First-principles data

With HSE06, we obtain for Cs1 I5 S1 Ta1 Tl1 (Imm2) (remark: doubtful: the cell and its end members may not have kept one structure) a ΔE_mix vs. I4mm Cs2TaSI5 and I4mm Tl2TaSI5 of 0.025 meV atom⁻¹.